compound & space group & system & method & ΔHf [eV per atom] \\
\hline
orthorhombic Cs2KCuSiTe4 & P212121 & no spin & HSE06 hybrid DFT & -0.78 \\
trigonal MgHf2CoNi2Sb3 & P3m1 & - & r2SCAN meta-GGA & -0.65 \\
tetragonal TiVFe4Si2 & P4/mmm & - & r2SCAN meta-GGA & -0.42 \\
hexagonal Sr2AuSi3 & P6/mmm & - & revTPSS & -0.62 \\
trigonal Ge2As2Se5 & P-3m1 & - & r2SCAN+D4 & -0.12 \\
K5O & Cmcm & - & r2SCAN meta-GGA & -0.58 \\
rhombohedral CuZnAsO4 & R3 & - & r2SCAN+U & -1.35 \\
CsCuO & P-3m1 & - & r2SCAN+U & -1.07 \\